First-principles data

Q³ α-cristobalite SiO₂(101) surface (4.9 SiOH nm⁻²), band of the bend of OH bonded to Si (mixed with the Si-O stretch of OH bonded to Si; motion of the slab's own bonds; 3 modes per cell) at the reacting site before the step O-H* + Hf(OMe)4 → O-Hf(OMe)3* + MeOH, 1.6 nm² cell by GGA-PBEsol (remark: such values missed their lab check in r2SCAN+rVV10) → harmonic wavenumber (intensity-weighted mean) 992 cm-1